gas-phase dissociation ZrF4(NCMe) → ZrF3(NCMe) + F, NCMe: acetonitrile
functional: r2SCAN-D4//ωB97X-D3(BJ)
remark: not checked against measurements
energy required to break the bond at T = 0 K: 6.67 eV

reaction Co(SiCl3)(CO)4(g) → Co(SiCl3)(CO)3(g) + CO(g)
functional: PBE0-D3(BJ)//ωB97X-D3(BJ)
remark: not checked against measurements
energy required to break the bond at T = 0 K: 1.58 eV

gas-phase dissociation Hf(NH2)3(NMe2) → Hf(NH2)2(NMe2) + NH2
functional: r2SCAN-D4//ωB97X-D3(BJ)
remark: not checked against measurements
energy required to break the bond at T = 0 K: 4.34 eV

gas-phase dissociation SiH3(CH2SiMe3) → SiH3 + CH2SiMe3
functional: CCSD(T)//ωB97X-D3(BJ)
remark: not checked against measurements
energy required to break the bond at T = 0 K: 3.74 eV

the gas-phase dissociation SbH2(NH2) → SbH(NH2) + H
functional: B2GP-PLYP-D3(BJ)//ωB97X-D3(BJ)
remark: not checked against measurements
energy required to break the bond at T = 0 K: 2.60 eV

gas-phase dissociation benzotriazole → C6H4N3 (SMILES c1ccc2c(c1)[N]N=N2) + H
functional: r2SCAN-D4//ωB97X-D3(BJ)
remark: not checked against measurements
energy required to break the bond at T = 0 K: 4.33 eV

the gas-phase dissociation TaCl4(OPh) → TaCl3(OPh) + Cl
functional: r2SCAN-D4//ωB97X-D3(BJ)
remark: not checked against measurements
energy required to break the bond at T = 0 K: 4.03 eV

SiHFI + H channel of gas-phase SiH2FI dissociation
functional: CCSD(T)//ωB97X-D3(BJ)
remark: not checked against measurements
energy required to break the bond at T = 0 K: 3.90 eV

gas-phase dissociation SnMe3(CF3) → SnMe3 + CF3
functional: B2GP-PLYP-D3(BJ)//ωB97X-D3(BJ)
remark: not checked against measurements
energy required to break the bond at T = 0 K: 3.01 eV

the gas-phase dissociation AlMe2I → AlMe2 + I
functional: CCSD(T)//ωB97X-D3(BJ)
remark: not checked against measurements
energy required to break the bond at T = 0 K: 3.74 eV

the gas-phase dissociation MoOCl(NMe2) → MoCl(NMe2) + O
functional: CCSD(T)//ωB97X-D3(BJ)
remark: not checked against measurements; some of this molecule's thresholds have a large triples correction; a ground state's spin is unsure
energy required to break the bond at T = 0 K: 6.61 eV

reaction WO(NH2)(g) → WO(g) + NH2(g)
functional: B2GP-PLYP-D3(BJ)//ωB97X-D3(BJ)
remark: not checked against measurements; a ground state's spin is unsure
energy required to break the bond at T = 0 K: 3.87 eV

the gas-phase dissociation CF3CF=CH2 → CF3 + CH2=CF, parent molecule: 2,3,3,3-tetrafluoropropene
functional: r2SCAN-D4//ωB97X-D3(BJ)
remark: not checked against measurements
energy required to break the bond at T = 0 K: 4.22 eV

gas-phase dissociation GaMe(OMe)2 → Ga(OMe)2 + CH3
functional: r2SCAN-D4//ωB97X-D3(BJ)
remark: not checked against measurements
energy required to break the bond at T = 0 K: 2.95 eV

CHF2CFCH2F + F channel of gas-phase CHF2CF2CH2F dissociation, parent molecule: 1,1,2,2,3-pentafluoropropane
functional: PBE0-D3(BJ)//ωB97X-D3(BJ)
remark: not checked against measurements
energy required to break the bond at T = 0 K: 4.84 eV

gas-phase dissociation SiEt3Cl → SiEt3 + Cl
functional: B2GP-PLYP-D3(BJ)//ωB97X-D3(BJ)
remark: not checked against measurements
energy required to break the bond at T = 0 K: 5.03 eV